Computed values

H–Ge(100)(2×1) with one Ge–H bond per dimer atom, surface Ge atom (bonded to 3 Ge, and to Mg of the adsorbate; 0.1 Å above the adsorbate-free surface's top heavy atom) beside the adsorbed product of the step Ge-H* + MgCp2 → Ge-Mg(C5H5)* + CpH, adsorbed at an areal density of 0.78/nm²; r²SCAN ΔSCF on r²SCAN+rVV10 geometries (remark: its lab check passed, but had no case like this; a 3p hole stands in for the 3d one; the product may have lower forms); core-level Ge 3d5/2 binding energy (from the vacuum level of the adsorbate-free surface, calibrated to one measured line) 33.36 eV; core-level Ge 3d5/2 binding-energy shift (relative to the substrate's own line) -0.30 eV; initial-state part of the Ge 3d5/2 shift (relative to the substrate's own line) -0.35 eV; final-state (screening) part of the Ge 3d5/2 shift (relative to the substrate's own line) 0.05 eV
(100)-oriented Si0.5Ge0.5 in the 2×1 dimer reconstruction with one chemisorbed H at every dimer atom, surface Ge atom (bonded to H, Si and Ge, and to S of the adsorbate; 0.1 Å below the adsorbate-free surface's top heavy atom) beside reacted SF4 (split into F3S (on Ge) and F (on Si)), adsorbed at an areal density of 0.82/nm²; PBEsol ΔSCF on r²SCAN+rVV10 geometries (remark: its lab check passed, but had no case like this; one random arrangement of the alloy; a 3p hole stands in for the 3d one; other products may be lower); core-level Ge 3d5/2 binding energy (from the vacuum level of the adsorbate-free surface, calibrated to one measured line) 34.24 eV; core-level Ge 3d5/2 binding-energy shift (relative to the substrate's own line) 0.55 eV